GaAl3O6 (R3) / r2SCAN / hole effective mass (harmonic mean over directions) 1.792 m_0
MoSeTe (P3m1) / PBE+D3(BJ) / D_calc 7.697 g/cc / average nearest-neighbor distance 2.607 Å / lattice parameter along the a axis 3.380 Å / c-axis lattice parameter 26.39 Å / average nearest-neighbor distance at the 6-coordinate Mo site 2.621 Å